crystal & symmetry & system & method & WF [eV] \\
\hline
S$_4$SnV & P2/m & two-dimensional crystal, layer number N = 1 & PBE+D3(BJ) & 5.94 \\
IrPd$_3$ (010) surface & P2$_1$/m & film thickness 3.9 Å & PW91 & 5.22 \\
HfPtSi$_2$ (010) surface & Pmc2$_1$ & film thickness 20.4 Å & optB88-vdW & 3.69 \\
Ti6C5N & C2/m & (010) surface, 13.5 Å film & LDA & 4.28 \\
Bi$_2$MnV (11$\bar{2}$0) surface & P$\bar{3}$m1 & film thickness 4.2 Å & GGA-PBE & 4.65 \\
Ni$_2$SbTe$_2$ & P6$_3$/mmc & two-dimensional crystal, 3-layer stack & r²SCAN+rVV10 & 4.86 \\
OS$_2$Ti$_2$ (11$\bar{2}$0) surface & P$\bar{6}$m2 & film thickness 10.0 Å & GGA-PBE & 4.28 \\
MoSi$_6$W$_2$ (100) surface & Fmmm & film thickness 6.8 Å & WC & 4.24 \\